{"formula": "monoclinic Li2In2TeSe3", "sg": "C2", "xc": "HSE06", "formation energy from the elements [eV atom⁻¹]": -0.94}
{"formula": "trigonal Ge2ZnS2Te", "sg": "P3m1", "xc": "PET-OMAD-S (machine-learned potential)", "remark": "without LO-TO splitting", "ω_max(Γ) [cm⁻¹]": 251}
{"formula": "tetragonal NiSi (nickel monosilicide)", "sg": "P4/nmm", "xc": "r²SCAN", "average DOS within approximately ±0.2 eV of the Fermi level [states/eV per atom]": 0.273, "Fermi velocity averaged over the Fermi surface [10⁵ m/s]": 5.943}
{"formula": "tetragonal Th4N4Br3Cl", "sg": "I4mm", "xc": "r²SCAN", "hole effective mass mh* harmonically averaged over directions [m0]": 1.046, "largest normal-mode wavenumber at the simulation cell's Brillouin-zone center [cm⁻¹]": 670.9, "mixing energy relative to ThNCl and ThNBr in the P4/nmm structure [meV/atom]": 6.617}
{"formula": "rhombohedral Mg3S2Se", "sg": "R3m", "xc": "SevenNet-0 (machine-learned potential)", "min. optical phonon freq. at Γ (imag. as negative) [cm⁻¹]": 62.21}
{"formula": "monoclinic MnPtNi4", "sg": "P2/m", "xc": "LDA", "average DOS within approximately ±0.4 eV of the Fermi level [states/eV per atom]": 1.387, "spin polarization P close to the Fermi level [%]": -16.17, "largest local magnetic moment (spin contribution) [μB]": 3.160}
{"formula": "monoclinic Ni2AuZn", "sg": "C2/m", "xc": "PBEsol", "a [Å]": 5.306, "unit cell dimension b [Å]": 5.306, "lattice constant c [Å]": 3.593, "density [g/cc]": 12.47, "mean NN distance [Å]": 2.597, "average bond length from Zn to its 12 closest atoms [Å]": 2.616}
{"formula": "cubic AlNbO4 (aluminum orthoniobate)", "sg": "F-43m", "xc": "r2SCAN+D3(BJ)-ATM", "remark": "without LO-TO splitting", "ω_max(Γ) [cm⁻¹]": 1047}
{"formula": "tetragonal BaCaAg2Te2F2", "sg": "P4mm", "case": "using the BaSrAg2Te2F2 cell parameters", "xc": "PBEsol", "computed direct band gap [eV]": 1.208}
{"formula": "rhombohedral ordered W0.4Mo0.6", "sg": "R-3m", "xc": "HSE06", "computed electronic band gap [eV]": 0.00}
{"formula": "Ti3Pt", "sg": "Pm-3n", "xc": "HSE06", "average DOS within approximately ±0.2 eV of the Fermi level [states/eV per atom]": 0.847}
{"formula": "CaIn3", "sg": "Pm-3m", "xc": "PBEsol", "min. optical phonon freq. at Γ (imag. as negative) [cm⁻¹]": 77.06, "dimensionless electron–phonon coupling λel-ph": 0.478, "electron MFP at room temperature [nm]": 9.865}
{"formula": "tetragonal CoB (cobalt monoboride)", "sg": "I41/amd", "xc": "MACE-MPA-0 (machine-learned potential)", "formation energy from the elements [eV atom⁻¹]": -0.34}
{"formula": "orthorhombic NbV3C4", "sg": "Pmmm", "xc": "LDA", "remark": "doubtful: it includes the strain energy of another functional's geometry", "formation energy from the elements [eV atom⁻¹]": -0.53}
{"formula": "tetragonal MgTlAs", "sg": "P4/nmm", "xc": "HSE06", "computed direct band gap [eV]": 0.963}
{"formula": "hexagonal Ti2RhPtGa2", "sg": "P-6m2", "case": "biaxially strained by +0.8% in the (0001) plane", "xc": "HSE06", "cell volume per atom [Å^3/atom]": 14.9}